Simulation summary

At the DFT-r2SCAN level, K2BaRuO4 [I-4m2] shows an electron density of states mass of 0.87 m_e, an effective density of conduction states at 300 K of 2e+19 per cm³, a distance to the next conduction band of its spin of 4.26 eV, a distance to the conduction bottom of the other spin of 0.70 eV, a hole mass of 7.1 m_e and a hole density of states mass of 8.3 m_e.

According to DFT-r2SCAN, tetragonal Am<sub>2</sub>GeMoO<sub>8</sub> [I-4, tetragonal] has an electrons per atom (filled shells, Ge 4p) of 1.0, a band centre from the valence band top (filled shells, Ge 4p) of -5.10 eV, an electrons per atom (filled shells, Mo 4d) of 3.4, a band centre from the valence band top (filled shells, Mo 4d) of -6.49 eV, an electrons per atom (filled shells, O 2p) of 4.8 and a band centre from the valence band top (filled shells, O 2p) of -4.15 eV.

According to DFT-r2SCAN, trigonal KIrAsO<sub>6</sub> [P312, trigonal] has an electron density of states mass of 2.3 m_e, an effective density of conduction states at 300 K of 8.6e+19 per cm³, a distance to the next conduction band of its spin of 0.56 eV, a hole mass of 7.9 m_e, a hole density of states mass of 10 m_e and an effective density of valence states at 300 K of 8.3e+20 per cm³.

At the DFT-r2SCAN level, Y3Mg3IrPdCu [P-6] shows a mean Bader charge (Y) of 1.57 e, a mean Bader charge (Mg) of 1.33 e, a mean Bader charge (Ir) of -3.25 e, a mean Bader charge (Pd) of -2.45 e and a mean Bader charge (Cu) of -2.99 e.